DFT results

Task: estimate the HSE06+D3(BJ) result for a two-dimensional crystal of VPt2SSe5 in Cm (N = 2 layers).
Answer: magnetic moment 0.11 μB/atom

Task: estimate the HSE06 result for a (110)-cut slab of Co2Pt (roughly 7 Å in thickness, a {100} face of the cubic parent, outermost cobalt substituted with rhodium) (remark: doubtful: the cells may be in different spin or electronic states, so their differences needn't come from the stated change).
Answer: magnetic moment 1.17 μB/atom

Q: What does r²SCAN+rVV10 give for a sheet of Fe3GeTe2 in P63/mmc (2 layers)?
A: The magnetic moment is 1.17 μB/atom.

Q: What does r2SCAN give for a (010) slab of NbVSb4 in Cm (3.6 Å slab)?
A: The magnetic moment is 0.22 μB/atom.

Task: estimate the r2SCAN result for Mn3Re3Cd2Ge4 in Cmmm.
Answer: magnetic moment 0.86 μB/atom

Q: What does HISS give for a (110) slab of RuCoCuAl in F-43m (8.2 Å slab)?
A: The magnetic moment is 0.75 μB/atom.

Q: What does PBEsol give for a (100) slab of MnNi5 in Cmmm (5.2 Å slab)?
A: The magnetic moment is 1.09 μB/atom.

Q: What does HSE06 give for a (101) slab of CdCoOS in P4/nmm (10.2 Å slab)?
A: The magnetic moment is 0.75 μB/atom.

Task: estimate the HSE06 result for a (100) slab of BaVAs2O8 in C2/m (4.1 Å slab).
Answer: magnetic moment 0.08 μB/atom

Q: What does r²SCAN+rVV10 give for CaPdMnGe2 in I-4m2?
A: The magnetic moment is 0.74 μB/atom.

Task: estimate the HSE12s result for a (010) slab of Ca5MnP4 in Cm (4.0 Å slab) (remark: not the ground state).
Answer: magnetic moment 0.50 μB/atom

Q: What does N12 give for a (110) slab of Rh5CoAl4 in P4/mmm (4.2 Å slab)?
A: The magnetic moment is 0.25 μB/atom.

Task: estimate the r2SCAN result for CrRu2Sn in Fm-3m (remark: not the ground state).
Answer: magnetic moment 0.52 μB/atom

Task: estimate the PBEsol result for a (001)-cut slab of Ni3GeSi2 (t_film ≈ 8 Å, surface ∥ parent {101}_tet, Co replacing the outermost Ni).
Answer: magnetic moment 0.11 μB/atom

Task: estimate the r2SCAN result for a (10-10) slab of Mg6MnGa2 in P-62m (20.8 Å slab) (remark: not the ground state).
Answer: magnetic moment 0.43 μB/atom

Q: What does LDA give for a (001) film of YFe4Sn6 (about 9 Å thick (on the ordered crystal's own axes))?
A: The magnetic moment is 0.51 μB/atom.

Q: What does HISS give for CoMnS3 in P21/m?
A: The magnetic moment is 0.80 μB/atom.

Task: estimate the mBEEF result for a (101) slab of Ta5Fe in P4/mmm (12.1 Å slab).
Answer: magnetic moment 0.13 μB/atom

Q: What does PBEsol give for a (100) slab of MnCu4S5 in I-4 (12.1 Å slab)?
A: The magnetic moment is 0.11 μB/atom.

Task: estimate the LDA result for a (110) slab of Nb2MoCo in Fm-3m (8.8 Å slab).
Answer: magnetic moment 0.09 μB/atom

Task: estimate the r2SCAN result for Cs2LiDyBr6 in P4/mmm.
Answer: magnetic moment 0.50 μB/atom

Q: What does BEEF-vdW give for a (110) slab of FeAlO4 in I41md (8.7 Å slab) (remark: not the ground state)?
A: The magnetic moment is 0.50 μB/atom.

Task: estimate the EV93 result for a (100)-cut slab of GdVO4 (ca. 7 Å thick, outermost oxygen exchanged for selenium).
Answer: magnetic moment 1.17 μB/atom

Task: estimate the PBEsol result for a (001)-cut slab of Rh2Ni3 (roughly 13 Å in thickness, a {110} face of the cubic parent, outermost nickel substituted with cobalt).
Answer: magnetic moment 0.90 μB/atom

Task: estimate the PBEsol+SOC result for the (11-20) surface of KVSe2 in P63/mmc (3.5 Å film).
Answer: magnetic moment 0.50 μB/atom

Q: What does r²SCAN+rVV10 give for a sheet of CrSCl in Pmmn (2 layers)?
A: The magnetic moment is 1.00 μB/atom.

Task: estimate the LDA result for the (110) surface of triclinic CuWO4 in P-1 (6.9 Å film) (remark: not the ground state).
Answer: magnetic moment 0.00 μB/atom

Task: estimate the HSE06+D3(BJ) result for a two-dimensional crystal of VPt2S4Te2 in C2/m (N = 2 layers).
Answer: magnetic moment 0.14 μB/atom

Task: estimate the r2SCAN result for a (100) slab of CaFeO2Cl in C2/m (9.4 Å slab) (remark: not the ground state).
Answer: magnetic moment 0.80 μB/atom

Q: What does r2SCAN give for a (110) slab of MnRuCoSn in F-43m (4.3 Å slab)?
A: The magnetic moment is 1.27 μB/atom.

Q: What does MS-PBEl give for CsNiI3 in P63/mmc (remark: not the ground state)?
A: The magnetic moment is 0.40 μB/atom.

Q: What does PBEsol give for a (001) slab of CrAl8 in I4/mmm (7.8 Å slab)?
A: The magnetic moment is 0.32 μB/atom.